Simulation summary

With DFT-HSE06, we obtain for Rb₃TaTe₃Se (R3m) a computed band gap E_g of 2.14 eV. With GW (G0W0 from HSE06), we obtain for AgZn₂GaS₄ (I4̄2m) a computed band gap E_g of 3.20 eV. With r2SCANh, we obtain for LiMgAlH₆ (P321) a computed band gap E_g of 4.73 eV. With DFT-HSE06, we obtain for Rb₂AsCl₅ (I4mm) a computed band gap E_g of 4.10 eV. With DFT-r2SCAN, we obtain for Mg₂TaN₃ (Cmc2₁) a computed band gap E_g of 3.42 eV. With G0W0 with spin-orbit coupling, we obtain for YScO3 (Ibca) a computed band gap E_g of 6.23 eV. Experiment gives YScO3 (phase not stated) a band gap of 5.8 eV (film, co-sputtered on Ge). With DFT-HSE06, we obtain for Na2HgSe2 (I4/mmm) a computed band gap E_g of 1.96 eV. With DFT-r2SCAN, we obtain for CaRh₃B₂ (P6/mmm) a computed band gap E_g of 0.00 eV. Calculations on Mg₂ZnP₂ (Ibca) with DFT-HSE06 yield a computed band gap E_g of 1.91 eV. Calculations on CoNi₆Al (P4/mmm) with DFT-r2SCAN yield a computed band gap E_g of 0.00 eV. With DFT-r2SCAN, we obtain for ErCuIn (P6̄2m) (remark: 4f levels left out) a computed band gap E_g of 0.00 eV. With DFT-r2SCAN, we obtain for L21 Fe₂MnSi a computed band gap E_g of 0.00 eV. With DFT-r2SCAN, we obtain for Mg₂SnGeN₄ (Pmn2₁) a computed band gap E_g of 1.95 eV. With G0W0 with spin-orbit coupling, we obtain for Sb₂TeSe₂ (R3̄m) a computed band gap E_g of 0.45 eV. Calculations on delta′-SrSiO3 (P21/c) with DFT-HSE06 yield a computed band gap E_g of 6.51 eV. Calculations on FeO (iron(II) oxide) (C2/c) with DFT-HSE06 yield a computed band gap E_g of 2.29 eV.